Compound & Space group & Case & Theory & Remark & B 1s BE shift vs. pristine crystal [eV] \\
\hline
h-BN & P63/mmc, #194 & O_N–Si_B pair, at the measured lattice, charge 0, atom: B with 2 N at 1.42 to 1.44 Å and 1 O at 1.44 Å, 1.4 Å from the defect & PBEsol ΔSCF on r2SCAN geometries & such values missed their lab check, which had only other elements; less sure, as charge may have moved towards the hole & 1.31 \\